Simulation summary

crystal	symmetry	theory	electron band mass [m₀]
Cu2CdSiSSe3	Cm	EV93	0.16
SiBiSe3	R-3	HSE06+D3(BJ)	0.17